Simulation summary

bare MgO(100), surface O atom (bonded to 4 Mg, and to Ti of the adsorbate; 0.4 Å above the adsorbate-free surface's top heavy atom) beside intact adsorbed Ti(NMe2)4, coverage 0.71 per nm² by r²SCAN ΔSCF on r²SCAN+rVV10 geometries (remark: its lab check passed, but had no case like this) => O 1s XPS peak position on a binding-energy scale zeroed at the adsorbate-free surface's vacuum level and calibrated with one measured line 533.88 eV, O 1s BE shift from the substrate signal 0.01 eV, initial-state term of ΔEB(O 1s) relative to the substrate line 0.67 eV, core-hole screening contribution to the O 1s BE shift relative to the substrate signal -0.66 eV
pristine RuAl (110) facet, O atom (bonded to C, and to Ru of the surface; one of 3 alike) of intact adsorbed dicobalt hexacarbonyl tert-butylacetylene, areal coverage of 1.00 per square nanometer by r²SCAN ΔSCF on r²SCAN+rVV10 geometries (remark: its lab check passed, but had no case like this; at best metastable, as a reacted form is lower) => BE(O 1s) relative to the Fermi edge with single-line experimental calibration 530.86 eV
hydroxylated monoclinic ZrO2(-111), with 4.5 bridging OH per nm², surface O atom (bonded to 2 Zr; accepting an H bond from N; 0.4 Å below the adsorbate-free surface's top heavy atom) beside reacted HfCp(NMe2)3 (turned into C11H24HfN3 (with H from the slab, on O)), coverage 0.75 per nm² by HSE06 ΔSCF on r²SCAN+rVV10 geometries (remark: its lab check passed, but had no case like this; other products may be lower) => O 1s XPS peak position on a binding-energy scale zeroed at the adsorbate-free surface's vacuum level and calibrated with one measured line 533.58 eV, O 1s BE shift from the substrate signal -1.05 eV
pristine TiN (100) facet, O atom (bonded to H and C, and to Ti of the surface; donating an H bond to N) of intact adsorbed BuOH, areal coverage of 0.86 per square nanometer by r²SCAN ΔSCF on r²SCAN+rVV10 geometries (remark: its lab check passed, but had no case like this; the hole is probably overscreened in this small cell) => BE(O 1s) relative to the Fermi edge with single-line experimental calibration 534.31 eV
amorphous SiO2 with 4.1 OH per nm², O atom (in a molecule with no bond to the surface; bonded to H and C; donating an H bond to O) of intact adsorbed tBuCOOH, coverage 0.69 per nm² by HSE06 ΔSCF on r²SCAN+rVV10 geometries (remark: its lab check passed, but had no case like this; one small patch, and a learned potential made the glass; the surface is metastable, as it has a lower form) => O 1s XPS peak position on a binding-energy scale zeroed at the adsorbate-free surface's vacuum level and calibrated with one measured line 539.48 eV, O 1s BE shift from the substrate signal 1.31 eV
MIM structure with a monoclinic HfO2(010) dielectric, TiN(001) electrodes and 3.7 × 10¹⁴ cm⁻² of excess O, O atom (bonded to 1 Ti at 1.81 Å and 1 Hf at 1.97 Å with an angle of 122°; 2.5 Å from the defect's centre; 1.9 Å into the monoclinic HfO2(010) from the electrode's outer plane) at interstitial F (2.6 Å into the monoclinic HfO2(010) from the electrode's outer plane) in a stack by LAK ΔSCF on r²SCAN geometries (remark: atoms' shifts narrowly missed their lab check; one small model of the interface; includes a wider rearrangement of the stack; the oxide's binding energies are probably too high) => O 1s XPS peak position in binding energy (EF = 0, calibrated to one measured peak) 529.85 eV
a-Al2O3 with OH coverage of 7.2 nm⁻², surface O atom (bonded to 3 Al; 3.0 Å below the adsorbate-free surface's top heavy atom) beside reacted SiMeCl3 (split into CH3Cl2Si (on O) and Cl (with no bond to the surface)), areal coverage of 0.90 per square nanometer by r²SCAN ΔSCF on r²SCAN+rVV10 geometries (remark: its lab check passed, but had no case like this; one small patch, and a learned potential made the glass; the surface is metastable, as it has a lower form; other products may be lower) => O 1s XPS peak position on a binding-energy scale zeroed at the adsorbate-free surface's vacuum level and calibrated with one measured line 535.71 eV, O 1s BE shift from the substrate signal -0.32 eV, initial-state term of ΔEB(O 1s) relative to the substrate line -0.53 eV, core-hole screening contribution to the O 1s BE shift relative to the substrate signal 0.21 eV
Al2O3 on In0.5Ga0.5As(110), mean line of the regular O atoms inside the amorphous Al2O3 in a stack by PBEsol ΔSCF on HSE06 geometries (remark: one small model of the interface; the alloy is an ordered stand-in) => E_VBM(In0.5Ga0.5As) − ECL(O 1s), calibrated to one measured line 532.57 eV
orthorhombic Hf0.5Zr0.5O2 sandwiched between W(001) electrodes, O atom (bonded to 2 Zr at 2.11 to 2.25 Å and 2 Hf at 2.21 to 2.34 Å; 4.3 Å into the orthorhombic Hf0.5Zr0.5O2 from the electrode's outer plane that the polarization points away from) in a stack by r²SCAN ΔSCF (remark: atoms' shifts narrowly missed their lab check; one small model of the interface; the oxide's binding energies are probably too high) => O 1s XPS peak position in binding energy (EF = 0, calibrated to one measured peak) 531.16 eV
amorphous Si3N4 with areal densities of 4.3 × 10¹⁴ NH2/cm² and 4.3 × 10¹⁴ NH/cm², O atom (in a molecule with no bond to the surface; bonded to C; accepting an H bond from N) of intact adsorbed HCOOH, areal coverage of 0.86 per square nanometer by HSE06 ΔSCF on r²SCAN+rVV10 geometries (remark: its lab check passed, but had no case like this; one small patch, and a learned potential made the glass; the surface is metastable, as it has a lower form; less sure, as electrons probably drifted into a level that the hole pulls down) => O 1s XPS peak position on a binding-energy scale zeroed at the adsorbate-free surface's vacuum level and calibrated with one measured line 536.13 eV
pristine aluminum (111) substrate, O atom (bonded to 3 Al of the surface) of the adsorbed product of the step MoO2Cl2 → MoOCl2* + O*, areal coverage of 0.91 per square nanometer by RPBE ΔSCF on r²SCAN+rVV10 geometries (remark: its lab check passed, but had no case like this; the product may have lower forms) => BE(O 1s) relative to the Fermi edge with single-line experimental calibration 530.95 eV
0.25 ML O(hcp)/Ru(0001)-(2×2), surface O atom (bonded to 3 Ru; level with the surface's top heavy atom; one of 4 alike) by RPBE ΔSCF on r²SCAN+rVV10 geometries => BE(O 1s) relative to the Fermi edge with single-line experimental calibration 530.24 eV
a-InGaZnO4 with OH coverage of 6.9 nm⁻², surface O atom (bonded to Zn and Ga, and to O of the adsorbate; 0.6 Å below the adsorbate-free surface's top heavy atom) beside intact adsorbed O3, areal coverage of 0.86 per square nanometer by r²SCAN ΔSCF on r²SCAN+rVV10 geometries (remark: its lab check passed, but had no case like this; one small patch, and a learned potential made the glass; the surface is metastable, as it has a lower form; a bond of the surface opens; less sure, as electrons probably drifted into a level that the hole pulls down) => O 1s XPS peak position on a binding-energy scale zeroed at the adsorbate-free surface's vacuum level and calibrated with one measured line 536.86 eV, O 1s BE shift from the substrate signal 2.31 eV, core-hole screening contribution to the O 1s BE shift relative to the substrate signal 0.36 eV
bare Mo(110), O atom (in MoO2; bonded to Mo, and to 3 Mo of the surface) of the adsorbed product of the step MoO2Cl* → MoO2* + Cl* (earlier: MoO2Cl2 dissociates at its bond to Cl), coverage 0.89 per nm² by PBEsol ΔSCF on r²SCAN+rVV10 geometries (remark: its lab check passed, but had no case like this; the product may have lower forms) => BE(O 1s) relative to the Fermi edge with single-line experimental calibration 531.14 eV
hydroxylated anatase TiO2(001) at a terminal OH coverage of 4.7 nm⁻², surface O atom (bonded to Ti, and to In of the adsorbate; accepting an H bond from O; 0.1 Å below the adsorbate-free surface's top heavy atom) beside the adsorbed product of the step O-H* + InMe3 → O-InMe2* + CH4, areal coverage of 0.78 per square nanometer by r²SCAN ΔSCF on r²SCAN+rVV10 geometries (remark: its lab check passed, but had no case like this; the real surface's full reconstruction is left out; the product may have lower forms) => O 1s XPS peak position on a binding-energy scale zeroed at the adsorbate-free surface's vacuum level and calibrated with one measured line 535.39 eV, O 1s BE shift from the substrate signal -0.27 eV, initial-state term of ΔEB(O 1s) relative to the substrate line -0.55 eV, core-hole screening contribution to the O 1s BE shift relative to the substrate signal 0.28 eV
(111) surface of iridium with 25% of its fcc hollows occupied by oxygen in a 2×2 superstructure, surface O atom (bonded to Ir, and to C of the adsorbate; 0.8 Å above the adsorbate-free surface's top heavy atom) beside reacted dicobalt hexacarbonyl tert-butylacetylene (split into C10H10Co2O4 (on Ir), CO (on Ir and O) and CO2 (with O from the slab, with no bond to the surface)), areal coverage of 0.98 per square nanometer by PBEsol ΔSCF on r²SCAN+rVV10 geometries (remark: its lab check passed, but had no case like this; other products may be lower) => BE(O 1s) relative to the Fermi edge with single-line experimental calibration 530.49 eV